Compound & Space group & Case & Functional & Remark & Result \\
\hline
Ti4ZnInN2 & P-6m2 & B substituting for N, 1 in 8 & r²SCAN & - & density of electronic states g(E) within roughly 0.4 eV on either side of the Fermi level 0.439 states/eV per atom \\
triclinic Au$_3$GeSb & P$\bar{1}$, no. 2 & (100) surface plane, d$_{slab}$ = 8.5 Å & HSEsol & - & vacuum work function 4.58 eV \\
monoclinic Sn$_2$Pb$_4$S$_3$Se$_3$ & Cm, no. 8 & Tl$_{\mathrm{Pb}}$ (site 1 of 4), 12.5% Tl doping & HSE & - & computed width of the largest electronic gap close to E$_F$ 0.513 eV; computed energy separation between the highest filled and lowest empty states 0.000 eV \\
Ta2NbW4 & Cm & neutral W vacancy (site 3 of 4), 28-atom cell, from the pure elements & OFR2 & doubtful: it includes the strain energy of another functional's geometry & E$_f$ 4.05 eV \\
monoclinic Au$_3$Ba$_4$ & C2/m, no. 12 & - & HISS & - & computed bandgap 0.00 eV \\
monoclinic PbSnSr$_4$S$_6$ & C2, no. 5 & - & BLYP & doubtful: it includes the strain energy of another functional's geometry & mixing enthalpy with respect to C2/c Sr$_2$SnS$_3$ and C2/c Sr$_2$PbS$_3$ 0.012 meV per atom \\
trigonal In$_2$TaTi$_3$C$_2$ & P3m1, no. 156 & (11$\bar{2}$0) surface plane, d$_{slab}$ = 6.2 Å & r²SCAN & - & mean distance to the closest neighbouring atom 2.270 Å; vertical distance between the film's topmost and bottommost nuclei 4.689 Å; shortest interatomic distance 1.984 Å \\
GaIrRuCr & - & (110) thin film, ca. 10 Å thick & GGA-PBEsol & not the ground state & density of electronic states g(E) within roughly 0.2 eV on either side of the Fermi level 1.008 states/eV per atom; spin polarization around the Fermi energy 49.30 %; maximum site-projected spin moment 2.175 Bohr magnetons \\
triclinic Ti$_2$V$_2$O$_7$ & P$\bar{1}$, no. 2 & - & MACE-MPA-0 (machine-learned potential) & without LO-TO splitting & highest-frequency Γ mode without LO–TO splitting 781 cm^-1 \\
hexagonal GaV$_4$SiN$_2$ & P$\bar{6}$m2, no. 187 & - & PBEsol+DMFT & - & largest persistent d-electron local moment in the paramagnet 0.263 Bohr magnetons; largest instantaneous d-shell moment m$_{inst}$ 1.847 Bohr magnetons \\
Sn4Ge10SiC & P1 & - & GGA-PBEsol & - & ΔE$_f$ 0.17 eV atom⁻¹ \\
TmAu2 & I4/mmm & (001) surface, 4.5 Å film & r²SCAN & - & vacuum work function 4.32 eV \\